Simulation summary

r2SCAN+U+rVV10 predicts that Cs4CuSb2Br12 in C2/m has a mean Bader charge (Cs) of 0.86 e, a mean Bader charge (Cu) of 0.67 e, a mean Bader charge (Sb) of 1.44 e and a mean Bader charge (Br) of -0.58 e.
DFT-r2SCAN predicts that AgPt(SO4)2 in C2/m has a mean Bader charge (Ag) of 0.83 e, a mean Bader charge (Pt) of 1.51 e, a mean Bader charge (S) of 4.01 e and a mean Bader charge (O) of -1.30 e.
DFT-r2SCAN predicts that LaPt3Si2 in C2/m has a mean Bader charge (La) of 1.66 e, a mean Bader charge (Pt) of -1.17 e and a mean Bader charge (Si) of 0.92 e.
r2SCAN+rVV10 predicts that CaGa6Se10 in C2 has a mean Bader charge (Ca) of 1.51 e, a mean Bader charge (Ga) of 1.05 e and a mean Bader charge (Se) of -0.78 e.
DFT-r2SCAN gives VFe2Rh3 in Cmmm a mean Bader charge (V) of 1.19 e, a mean Bader charge (Fe) of 0.58 e and a mean Bader charge (Rh) of -0.79 e.
DFT-r2SCAN predicts that ScCu6Au6 in Immm has a mean Bader charge (Sc) of 1.77 e, a mean Bader charge (Cu) of 0.22 e and a mean Bader charge (Au) of -0.51 e.
DFT-r2SCAN predicts that Fe2Pd2Pt in Immm has a mean Bader charge (Fe) of 0.78 e, a mean Bader charge (Pd) of -0.35 e and a mean Bader charge (Pt) of -0.85 e.
r2SCAN+U+rVV10 gives Fe(NH3)2C2O4 in C2/c a mean Bader charge (Fe) of 1.49 e, a mean Bader charge (C) of 1.73 e, a mean Bader charge (O) of -1.27 e, a mean Bader charge (N) of -1.22 e and a mean Bader charge (H) of 0.43 e.
DFT-r2SCAN gives CrAu14In in Amm2 a mean Bader charge (Cr) of 0.95 e, a mean Bader charge (Au) of -0.12 e and a mean Bader charge (In) of 0.80 e.
DFT-r2SCAN gives Y5GaSe4 in I4/m a mean Bader charge (Y) of 1.71 e, a mean Bader charge (Ga) of -2.21 e and a mean Bader charge (Se) of -1.58 e.
DFT-r2SCAN gives La2AgGa7 in P4mm a mean Bader charge (La) of 1.50 e, a mean Bader charge (Ag) of -0.78 e and a mean Bader charge (Ga) of -0.32 e.
DFT-r2SCAN gives PrCo2In in Pmma a mean Bader charge (Pr) of 1.33 e, a mean Bader charge (Co) of -0.35 e and a mean Bader charge (In) of -0.63 e.
DFT-r2SCAN gives Hf2TiPd2Al5 in P4/mbm a mean Bader charge (Hf) of 1.41 e, a mean Bader charge (Ti) of 0.84 e, a mean Bader charge (Pd) of -2.88 e and a mean Bader charge (Al) of 0.42 e.
DFT-r2SCAN predicts that CaPd2Si2 in P4/nmm has a mean Bader charge (Ca) of 1.42 e, a mean Bader charge (Pd) of -1.04 e and a mean Bader charge (Si) of 0.33 e.
DFT-r2SCAN predicts that PbHF3 in P21/m has a mean Bader charge (Pb) of 1.65 e, a mean Bader charge (H) of 0.74 e and a mean Bader charge (F) of -0.80 e.
r2SCAN+rVV10 gives C14H20CoSi2 in P21 a mean Bader charge (Co) of 0.79 e, a mean Bader charge (Si) of 2.19 e, a mean Bader charge (C) of -0.43 e and a mean Bader charge (H) of 0.04 e.
DFT-r2SCAN gives Na4LiNp3N8 in R-3m a mean Bader charge (Na) of 0.85 e, a mean Bader charge (Li) of 0.90 e, a mean Bader charge (Np) of 2.31 e and a mean Bader charge (N) of -1.40 e.
DFT-r2SCAN predicts that Rh7Sb in Fm-3m has a mean Bader charge (Rh) of -0.11 e and a mean Bader charge (Sb) of 0.79 e.
DFT-r2SCAN gives SrCoPdAl5 in Imm2 a mean Bader charge (Sr) of 1.34 e, a mean Bader charge (Co) of -3.79 e, a mean Bader charge (Pd) of -3.47 e and a mean Bader charge (Al) of 1.18 e.
r2SCAN+rVV10 predicts that C4H6N7NaO2 in P21/c has a mean Bader charge (Na) of 0.90 e, a mean Bader charge (C) of 1.03 e, a mean Bader charge (O) of -1.26 e, a mean Bader charge (N) of -0.67 e and a mean Bader charge (H) of 0.37 e.
DFT-r2SCAN gives cesium zinc borate fluoride in R32 a mean Bader charge (Cs) of 0.93 e, a mean Bader charge (Zn) of 1.38 e, a mean Bader charge (B) of 2.42 e, a mean Bader charge (O) of -1.50 e and a mean Bader charge (F) of -0.81 e.
DFT-r2SCAN gives DyRh2Ge2 in I4/mmm a mean Bader charge (Dy) of 1.68 e, a mean Bader charge (Rh) of -0.68 e and a mean Bader charge (Ge) of -0.16 e.
DFT-r2SCAN gives BaAu6Al in P4/mmm a mean Bader charge (Ba) of 1.38 e, a mean Bader charge (Au) of -0.57 e and a mean Bader charge (Al) of 2.07 e.
DFT-r2SCAN gives Ti3VSe6 in R-3 a mean Bader charge (Ti) of 1.63 e, a mean Bader charge (V) of 1.25 e and a mean Bader charge (Se) of -1.03 e.